Computed values

PBE run on ordered Ge₀.₇₅Si₀.₂₅ (P-4m2, tetragonal) finished: ΔE_f = 0.02 eV/atom
LDA run on TiNiGeSi (Pm, monoclinic) (remark: doubtful: it includes the strain energy of another functional's geometry) finished: ΔE_f = -0.45 eV/atom
MACE-MPA-0 (machine-learned potential) run on YNiC₂ (yttrium nickel carbide) (Amm2, orthorhombic) finished: ΔE_f = -0.40 eV/atom
PBE run on Nb-V-Co compound NbVCo (Amm2, orthorhombic) finished: ΔE_f = -0.17 eV/atom
PBE run on CaGeS₂ (R-3m, rhombohedral) finished: ΔE_f = -1.14 eV/atom
PBE run on Bi₄OSe₄Te (Cm, monoclinic) (remark: doubtful: it includes the strain energy of another functional's geometry) finished: ΔE_f = -0.41 eV/atom
PET-MAD-S 1.6+D3(BJ) (machine-learned potential) run on ordered Cd₂PbS₂.₅Te₀.₅ (P3m1, trigonal) finished: ΔE_f = -0.65 eV/atom
LDA run on Mn-Ru-Pt-Pd compound MnRu₃Pt₂Pd₂ (Pmmm, orthorhombic) (remark: not the ground state; doubtful: it includes the strain energy of another functional's geometry) finished: ΔE_f = 0.03 eV/atom
PET-MAD-S 1.6 (machine-learned potential) run on K₂PbClF₆ (Fm-3m, cubic) finished: ΔE_f = -2.07 eV/atom
PBE run on CuPt-ordered InAs₀.₅Sb₀.₅ (R3m, rhombohedral) finished: ΔE_f = -0.16 eV/atom
PBEsol run on TiWCN (P3m1) (remark: doubtful: it includes the strain energy of another functional's geometry) finished: ΔE_f = -0.59 eV/atom
rev-vdW-DF2 run on PtOS (P3m1, trigonal) finished: ΔE_f = -0.50 eV/atom
PBEsol run on trigonal Mg₃As₂ finished: ΔE_f = -0.61 eV/atom; vs measured: Mg3As2 (phase not stated): formation enthalpy -371.5 kJ/mol, or -0.7701 eV/atom (298 K)
PBE run on In2TeS (R-3m) finished: ΔE_f = -0.31 eV/atom
PET-OMat-S (machine-learned potential) run on CdMnSeTe (R-3m, rhombohedral) (remark: doubtful: it relaxed to a cell whose proportions differ from the given one's by over 8%) finished: ΔE_f = -0.30 eV/atom
r2SCAN run on HfTaNb₂N₄ (hafnium tantalum niobium nitride) (P-6m2, hexagonal), P-6m2 configuration, 20% heteroatomic pairs finished: ΔE_f = -1.41 eV/atom
SevenNet-l3i5 (machine-learned potential) run on Al3NiN (Pm-3m) finished: ΔE_f = -0.31 eV/atom
LDA run on WTaS₂Se₂ (P-6m2, hexagonal) (remark: doubtful: it includes the strain energy of another functional's geometry) finished: ΔE_f = -0.88 eV/atom
r2SCAN run on ordered In₀.₆Ga₀.₄Sb₀.₆As₀.₄ (Imm2, orthorhombic) (remark: doubtful: it includes the strain energy of another functional's geometry) finished: ΔE_f = -0.27 eV/atom
SevenNet-0 (machine-learned potential) run on Fe5Pt3Ni2 (P4/mmm) finished: ΔE_f = -0.13 eV/atom
PBE run on Fe-Co-Ni compound Fe₂Co₃Ni₃ (Fmmm, orthorhombic) (remark: doubtful: it includes the strain energy of another functional's geometry) finished: ΔE_f = -0.04 eV/atom
rev-vdW-DF2 run on GaB₃N₂P₂ (Pmm2, orthorhombic) finished: ΔE_f = -0.08 eV/atom
LDA run on SrSnHf2O6 (P4/mmm) (remark: doubtful: it includes the strain energy of another functional's geometry) finished: ΔE_f = -3.18 eV/atom
PET-OMAD-S (machine-learned potential) run on TiSi5C6 (R3) finished: ΔE_f = -0.18 eV/atom
PBEsol run on YAuOTe (P3m1, trigonal) finished: ΔE_f = -1.37 eV/atom
PBE run on InAu₃O₂ (indium gold oxide) (R-3m, rhombohedral) finished: ΔE_f = -0.18 eV/atom
PBEsol run on Ti3VO8 (Immm) finished: ΔE_f = -2.89 eV/atom
PBEsol run on ScNbSi2 (Pmc21) (remark: doubtful: it includes the strain energy of another functional's geometry) finished: ΔE_f = -0.80 eV/atom
PBE run on Nd-Co-Pb compound NdCoPb₄ (Cmcm, orthorhombic) finished: ΔE_f = -0.05 eV/atom
PBEsol run on Ag-Ni-Al compound AgNi₃Al₄ (P4/mmm, tetragonal) finished: ΔE_f = -0.53 eV/atom
PET-MAD-S 1.6 (machine-learned potential) run on MgSiPAs (R3m, rhombohedral) finished: ΔE_f = -0.23 eV/atom
PBE run on Ge₇Si₅ (P3m1, trigonal) finished: ΔE_f = 0.02 eV/atom